r²SCAN+rVV10 run on Ag16Cd7Mn2Sn7Te24S6I2 in Cm, #8 finished: compression modulus = 44 GPa
r2SCAN run on Zr2Rh2N in P-3m1, #164 finished: compression modulus = 186 GPa
r2SCAN run on Ba3HfO5 in Amm2, #38 finished: compression modulus = 103 GPa
r2SCAN run on LiBeSnPN4 in Pc finished: compression modulus = 160 GPa
r2SCAN run on TaNi4Pb in F-43m, #216 finished: compression modulus = 197 GPa
r2SCAN run on RbNb4O10 in P21/c finished: compression modulus = 40 GPa
LDA run on Mg2HfTi2CN4 in R3m, #160 finished: compression modulus = 226 GPa
r2SCAN run on ZrTiNi6 in P63/mmc, #194 finished: compression modulus = 199 GPa
r2SCAN run on chalcopyrite CuAlS2 in I-42d finished: compression modulus = 88 GPa; vs measured: bulk modulus 94 GPa (chalcopyrite)
r2SCAN run on NdNi2Si2 in I4/mmm, #139 finished: compression modulus = 136 GPa
r²SCAN+U run on RbBaBiF6 in Cc, #9 finished: compression modulus = 44 GPa
PBEsol run on Sc10Zr5Ru10Ag9Si in I4, #79 finished: compression modulus = 142 GPa
r²SCAN+rVV10 run on ScAs2I9 in P1, #1 finished: compression modulus = 15 GPa
r2SCAN run on Mg2PtSi in P63/mmc, #194 finished: compression modulus = 109 GPa
r²SCAN+rVV10 run on LiPd2Al in I4/mmm, #139 finished: compression modulus = 137 GPa
r²SCAN+rVV10 run on CsIrGa4Ge2 in P4/mmm, #123 finished: compression modulus = 39 GPa